Calculated properties

crystal & case & functional & remark & result \\
\hline
ZrO₂ on SiO₂ (both amorphous) & interstitial H (charge +1; 2.0 Å into the amorphous SiO2 from the interface; nearest its centre are H at 0.0 Å, O at 1.0 Å and Si at 2.3 Å) in a stack & PBEsol on HSE06 geometries & atoms' shifts narrowly missed their lab check; one small model of the interface & initial-state O 1s binding-energy shift caused by the defect (one atom 3.3 Å from the defect's centre, the 4th highest in value of 4 sorts there) 0.22 eV; initial-state O 1s core-level shift (CLS) in binding energy due to the defect for a single atom at 3.3 Å from its centre (3rd highest in value of 4 inequivalent sites there) 0.29 eV; defect-induced ΔEB(O 1s) (initial state, one atom 3.3 Å from the defect center, 2nd highest of 4 distinct values there) 0.46 eV; defect-induced initial-state O 1s binding-energy shift for one atom 3.3 Å from the defect center (highest value among 4 site types at that distance) 0.55 eV; defect-induced Si 2p BE shift in the initial-state approximation (one atom, 3.4 Å from the defect center) 0.31 eV; defect-induced O 1s BE shift in the initial-state approximation (one atom, 3.4 Å from the defect center) 0.35 eV \\
amorphous HfO₂ MIM capacitor with Pt(111) electrodes & interstitial N (0.9 Å outside the electrode's outer plane; nearest its centre are N at 0.0 Å, Pt at 2.0 Å and Pt at 2.0 Å) in a stack & PBEsol on r²SCAN geometries & atoms' shifts narrowly missed their lab check; one small model of the interface; the stack has a lower, rebuilt form & defect-induced O 1s BE shift in the initial-state approximation (one atom, 3.1 Å from the defect center) 0.03 eV; defect-induced Pt 4f BE shift in the initial-state approximation (one atom, 3.2 Å from the defect center) -0.13 eV; defect-induced Hf 4f BE shift in the initial-state approximation (one atom, 3.2 Å from the defect center) 0.07 eV; defect-induced Pt 4f core-level binding energy shift (initial-state approximation, mean of 2 atoms at 3.4 Å from the defect centre) -0.10 eV; defect-induced Pt 4f BE shift in the initial-state approximation (one atom, 3.6 Å from the defect center) -0.05 eV; defect-induced ΔEB(Pt 4f) (initial state, one atom 3.7 Å from the defect center, lower of 2 distinct values there) -0.06 eV \\
Al₂O₃ on InGaZnO₄ (both amorphous) & interstitial O (charge +1; spin moment 1 μB; 5.5 Å into the amorphous InGaZnO4 from the interface; nearest its centre are O at 0.0 Å, O at 1.3 Å and Ga at 2.0 Å) in a stack & PBEsol on HSE06 geometries & atoms' shifts narrowly missed their lab check; one small model of the interface; includes a wider rearrangement of the stack & defect-induced O 1s BE shift in the initial-state approximation (one atom, 1.3 Å from the defect center) 2.58 eV; defect-induced Ga 2p BE shift in the initial-state approximation (one atom, 2.0 Å from the defect center) 0.51 eV; defect-induced In 3d BE shift in the initial-state approximation (one atom, 2.5 Å from the defect center) 0.26 eV; defect-induced O 1s BE shift in the initial-state approximation (one atom, 2.5 Å from the defect center) 0.21 eV; defect-induced O 1s BE shift in the initial-state approximation (one atom, 2.6 Å from the defect center) 0.35 eV; defect-induced O 1s BE shift in the initial-state approximation (one atom, 2.8 Å from the defect center) 0.44 eV \\
HfO₂-covered Si(001) & O vacancy with added H (charge +3; 0.5 Å into the amorphous HfO2 from the interface; nearest its centre are H at 0.0 Å, O at 1.0 Å and Si at 2.4 Å) in a stack & PBEsol on HSE06 geometries & atoms' shifts narrowly missed their lab check; one small model of the interface; includes a wider rearrangement of the stack; atoms move off their sites; the passivant doesn't stay bonded at the defect & defect-induced O 1s BE shift in the initial-state approximation (one atom, 3.9 Å from the defect center) 0.46 eV; defect-induced ΔEB(Si 2p) (initial state, one atom 3.9 Å from the defect center, lower of 2 distinct values there) 0.12 eV; defect-induced Si 2p XPS binding energy shift in the initial-state approximation for the one atom of the higher-valued of 2 types located 3.9 Å from the center of the defect 0.27 eV \\
m-HfO₂(010) clad between Mo(110) electrode layers & Al on Mo's site (in the electrode's outer plane; nearest its centre are Al at 0.0 Å, O at 1.9 Å and Mo at 2.7 Å) in a stack & PBEsol on r²SCAN geometries & atoms' shifts narrowly missed their lab check; one small model of the interface & defect-induced O 1s BE shift in the initial-state approximation (one atom, 1.9 Å from the defect center) 0.08 eV; defect-induced Mo 3d XPS binding energy shift in the initial-state approximation, averaged over the 2 atoms forming the lower-valued of 2 sets located 2.7 Å from the center of the defect -0.14 eV; defect-induced Mo 3d XPS binding energy shift in the initial-state approximation for the one atom of the higher-valued of 2 types located 2.7 Å from the center of the defect -0.10 eV; defect-induced Mo 3d core-level binding energy shift (initial-state approximation, mean of 2 atoms at 2.8 Å from the defect centre) -0.14 eV; defect-induced Hf 4f BE shift in the initial-state approximation (one atom, 3.0 Å from the defect center) 0.16 eV; defect-induced Mo 3d core-level binding energy shift (initial-state approximation, mean of 2 atoms at 3.0 Å from the defect centre) 0.03 eV \\
monoclinic HfO2(010) between TiN(001) electrodes & Si on Ti's site (0.5 Å outside the electrode's outer plane; nearest its centre are Si at 0.0 Å, O at 1.7 Å and N at 1.8 Å) in a stack & PBEsol on r²SCAN geometries & atoms' shifts narrowly missed their lab check; one small model of the interface; the stack has a lower, rebuilt form & defect-induced O 1s BE shift in the initial-state approximation (one atom, 1.7 Å from the defect center) 0.51 eV; defect-induced N 1s core-level binding energy shift (initial-state approximation, mean of 2 atoms at 1.8 Å from the defect centre) -0.21 eV; defect-induced N 1s BE shift in the initial-state approximation (one atom, 1.9 Å from the defect center) -0.06 eV; defect-induced N 1s BE shift in the initial-state approximation (one atom, 2.6 Å from the defect center) -0.37 eV; defect-induced N 1s BE shift in the initial-state approximation (one atom, 2.7 Å from the defect center) -0.42 eV; defect-induced Ti 2p BE shift in the initial-state approximation (one atom, 2.8 Å from the defect center) -0.06 eV \\
amorphous HfO2 on monolayer MoS2 & Cl on S's site with added H (charge +1; spin moment 1 μB; 0.6 Å into the monolayer MoS2 from the interface; nearest its centre are Cl at 1.4 Å, H at 1.4 Å and O at 1.9 Å) in a stack & PBEsol on HSE06+D3(BJ) geometries & atoms' shifts narrowly missed their lab check; one small model of the interface & defect-induced O 1s BE shift in the initial-state approximation (one atom, 4.3 Å from the defect center) 0.30 eV; defect-induced S 2p BE shift in the initial-state approximation (one atom, 4.3 Å from the defect center) 0.00 eV; defect-induced ΔEB(O 1s) (initial state, one atom 4.4 Å from the defect center, lower of 2 distinct values there) 0.18 eV; defect-induced O 1s XPS binding energy shift in the initial-state approximation for the one atom of the higher-valued of 2 types located 4.4 Å from the center of the defect 0.28 eV; defect-induced S 2p BE shift in the initial-state approximation (one atom, 4.6 Å from the defect center) -0.01 eV \\
Al₂O₃ on InGa₃Zn₂O₈ (both amorphous) & O vacancy with added N (charge 0; spin moment 1 μB; 5.2 Å into the amorphous Al2O3 from the interface; nearest its centre are N at 0.0 Å, Al at 1.8 Å and Al at 1.9 Å) in a stack & PBEsol on HSE06 geometries & atoms' shifts narrowly missed their lab check; one small model of the interface; includes a wider rearrangement of the stack & defect-induced O 1s BE shift in the initial-state approximation (one atom, 3.1 Å from the defect center) -0.15 eV; defect-induced Al 2p BE shift in the initial-state approximation (one atom, 3.2 Å from the defect center) 0.18 eV; defect-induced O 1s BE shift in the initial-state approximation (one atom, 3.3 Å from the defect center) -0.42 eV; defect-induced O 1s BE shift in the initial-state approximation (one atom, 3.6 Å from the defect center) 0.08 eV \\
Si₄O₅N₂-covered Si(001) & N vacancy (charge 0; spin moment 1 μB; 0.4 Å into the amorphous Si4O5N2 from the interface; nearest its centre are Si at 1.4 Å, Si at 1.5 Å and Si at 2.0 Å) in a stack & PBEsol on HSE06 geometries & atoms' shifts narrowly missed their lab check; one small model of the interface & defect-induced O 1s BE shift in the initial-state approximation (one atom, 3.5 Å from the defect center) 0.06 eV; defect-induced Si 2p BE shift in the initial-state approximation (one atom, 3.7 Å from the defect center) 0.09 eV; defect-induced Si 2p XPS binding energy shift in the initial-state approximation, averaged over the 2 atoms forming the lower-valued of 2 sets located 3.8 Å from the center of the defect 0.00 eV; defect-induced Si 2p XPS binding energy shift in the initial-state approximation for the one atom of the higher-valued of 2 types located 3.8 Å from the center of the defect 0.08 eV \\
amorphous SiO₂/monolayer MoS₂ stack & O dangling bond (backed by one Si) (charge -1; 1.5 Å into the amorphous SiO2 from the interface; nearest its centre are O at 0.0 Å, H at 1.4 Å and Si at 1.6 Å) in a stack & PBEsol on HSE06+D3(BJ) geometries & atoms' shifts narrowly missed their lab check; one small model of the interface & defect-induced O 1s BE shift in the initial-state approximation (one atom, 0.0 Å from the defect center) -3.69 eV; defect-induced Si 2p BE shift in the initial-state approximation (one atom, 1.6 Å from the defect center) -2.03 eV; defect-induced O 1s BE shift in the initial-state approximation (one atom, 2.5 Å from the defect center) -1.78 eV; defect-induced ΔEB(O 1s) (initial state, one atom 2.7 Å from the defect center, lower of 2 distinct values there) -1.38 eV; change in O 1s binding energy on introducing the defect (initial-state model, 2-atom average for the higher-valued of 2 kinds of site 2.7 Å from the defect centre) -1.23 eV; defect-induced S 2p BE shift in the initial-state approximation (one atom, 3.3 Å from the defect center) -0.40 eV \\
amorphous Al2O3 on amorphous SiO2 & O vacancy (charge +2; 2.9 Å into the amorphous SiO2 from the interface; nearest its centre are O at 2.3 Å, Si at 2.4 Å and O at 2.5 Å) in a stack & PBEsol on HSE06 geometries & atoms' shifts narrowly missed their lab check; one small model of the interface & defect-induced O 1s BE shift in the initial-state approximation (one atom, 2.3 Å from the defect center) 2.34 eV; defect-induced Si 2p BE shift in the initial-state approximation (one atom, 2.4 Å from the defect center) 2.65 eV; defect-induced O 1s BE shift in the initial-state approximation (one atom, 2.5 Å from the defect center) 2.17 eV; defect-induced O 1s BE shift in the initial-state approximation (one atom, 2.6 Å from the defect center) 2.39 eV; defect-induced Si 2p BE shift in the initial-state approximation (one atom, 2.7 Å from the defect center) 1.97 eV; defect-induced O 1s BE shift in the initial-state approximation (one atom, 2.8 Å from the defect center) 1.85 eV \\
HfO₂ on SiO₂ (both amorphous) & interstitial H (charge -1; 2.3 Å into the amorphous SiO2 from the interface; nearest its centre are H at 0.0 Å, Si at 1.5 Å and O at 2.4 Å) in a stack & PBEsol on HSE06 geometries & atoms' shifts narrowly missed their lab check; one small model of the interface & defect-induced ΔEB(O 1s) (initial state, one atom 3.3 Å from the defect center, lower of 2 distinct values there) -0.43 eV; change in O 1s binding energy on introducing the defect (initial-state model, 2-atom average for the higher-valued of 2 kinds of site 3.3 Å from the defect centre) -0.16 eV \\
Al₂O₃ on In₃GaZn₂O₈ (both amorphous) & C on O's site with added H (charge +5; 0.7 Å into the amorphous In3GaZn2O8 from the interface; nearest its centre are O at 1.6 Å, C at 1.6 Å and H at 1.6 Å) in a stack & PBEsol on HSE06 geometries & atoms' shifts narrowly missed their lab check; one small model of the interface; includes a wider rearrangement of the stack; an unsure alignment; atoms move off their sites & defect-induced O 1s BE shift in the initial-state approximation (one atom, 3.8 Å from the defect center) 0.42 eV; defect-induced O 1s BE shift in the initial-state approximation (one atom, 4.0 Å from the defect center) 0.49 eV; defect-induced O 1s BE shift in the initial-state approximation (one atom, 4.1 Å from the defect center) 0.51 eV; defect-induced Al 2p BE shift in the initial-state approximation (one atom, 4.4 Å from the defect center) 1.13 eV; defect-induced O 1s BE shift in the initial-state approximation (one atom, 4.4 Å from the defect center) 0.57 eV \\
SiO₂ on InGaZnO₄ (both amorphous) & O vacancy with added H (charge +3; 3.0 Å into the amorphous InGaZnO4 from the interface; nearest its centre are H at 0.0 Å, O at 1.0 Å and Zn at 2.4 Å) in a stack & PBEsol on HSE06 geometries & atoms' shifts narrowly missed their lab check; one small model of the interface; includes a wider rearrangement of the stack; an unsure alignment; atoms move off their sites; the passivant doesn't stay bonded at the defect & defect-induced ΔEB(O 1s) (initial state, one atom 3.0 Å from the defect center, 2nd highest of 3 distinct values there) 0.03 eV; defect-induced initial-state O 1s binding-energy shift for one atom 3.0 Å from the defect center (highest value among 3 site types at that distance) 0.76 eV; defect-induced O 1s BE shift in the initial-state approximation (one atom, 3.1 Å from the defect center) 0.65 eV; defect-induced In 3d BE shift in the initial-state approximation (one atom, 3.2 Å from the defect center) 0.02 eV; defect-induced O 1s BE shift in the initial-state approximation (one atom, 3.3 Å from the defect center) -0.21 eV; defect-induced In 3d BE shift in the initial-state approximation (one atom, 3.3 Å from the defect center) 0.14 eV \\
TiN(001)/a-SiO₂/TiN(001) (+1.7 O/nm²) & Al on N's site (2.0 Å into the amorphous SiO2 from the electrode's outer plane; nearest its centre are Al at 0.0 Å, O at 1.8 Å and O at 1.8 Å) in a stack & PBEsol on r²SCAN geometries & atoms' shifts narrowly missed their lab check; one small model of the interface; atoms move off their sites & defect-induced ΔEB(O 1s) (initial state, one atom 1.8 Å from the defect center, lower of 2 distinct values there) 0.71 eV; defect-induced O 1s XPS binding energy shift in the initial-state approximation for the one atom of the higher-valued of 2 types located 1.8 Å from the center of the defect 0.88 eV; defect-induced Ti 2p BE shift in the initial-state approximation (one atom, 2.8 Å from the defect center) -0.82 eV; defect-induced Ti 2p BE shift in the initial-state approximation (one atom, 3.0 Å from the defect center) -0.18 eV; defect-induced Ti 2p BE shift in the initial-state approximation (one atom, 3.1 Å from the defect center) -0.75 eV; defect-induced Si 2p BE shift in the initial-state approximation (one atom, 3.1 Å from the defect center) 0.54 eV \\
HfO₂ on In₃GaZn₂O₈ (both amorphous) & interstitial H (charge +1; 5.6 Å into the amorphous HfO2 from the interface; nearest its centre are H at 0.0 Å, O at 1.0 Å and O at 1.8 Å) in a stack & PBEsol on HSE06 geometries & atoms' shifts narrowly missed their lab check; one small model of the interface & defect-induced O 1s BE shift in the initial-state approximation (one atom, 2.8 Å from the defect center) 0.16 eV; defect-induced O 1s BE shift in the initial-state approximation (one atom, 2.9 Å from the defect center) 0.19 eV; defect-induced Hf 4f BE shift in the initial-state approximation (one atom, 3.0 Å from the defect center) 0.27 eV; defect-induced O 1s BE shift in the initial-state approximation (one atom, 3.0 Å from the defect center) 0.13 eV; defect-induced Hf 4f BE shift in the initial-state approximation (one atom, 3.1 Å from the defect center) 0.22 eV; defect-induced O 1s BE shift in the initial-state approximation (one atom, 3.1 Å from the defect center) 0.21 eV \\